* BaCdAsF (P4/nmm), uniaxial [001] strain of +3%, laterally clamped: DFT (LDA) reciprocal of the direction-averaged inverse hole effective mass 0.319 m_0
* Sb4Se3Te3 (Pmn2_1), +1% (010) biaxial strain: PBE+D3(BJ) lattice constant a 4.155 Å, lattice parameter b 11.99 Å, lattice constant c 11.70 Å, density 6.308 g/cm3, average nearest-neighbor distance ⟨d_NN⟩ 2.787 Å, minimum first-shell distance around Sb 2.637 Å
* Ti3Co2Al2 (C2/m), +1.5% (001) biaxial strain: DFT-PBEsol calculated bandgap energy 0.00 eV
* In2PAs (Pmn2_1), uniaxial strain ε = +0.5% along [100]: SevenNet-0+D3(BJ) (machine-learned potential) ΔE vs. the undeformed cell 0.126 meV atom⁻¹, axial stress under uniaxial loading (tensile positive) 0.308 GPa
* GaInAlN3 (Imm2): DFT-PBEsol (remark: doubtful) conduction-band effective mass 0.27 m_0
* InGaSb2 (P3m1), +1.5% uniaxial strain along [1-100]: DFT-PBE min. optical phonon freq. at Γ (imag. as negative) 31.95 cm-1
* HfZrSn2S8 (P3m1), +0.8% biaxial strain in the (0001) plane: PBE+D3(BJ) reciprocal of the direction-averaged inverse hole effective mass 0.820 m_0
* Mg2SnPCl3 (P4/mmm): SevenNet-l3i5 (machine-learned potential) heat of formation -1.11 eV/atom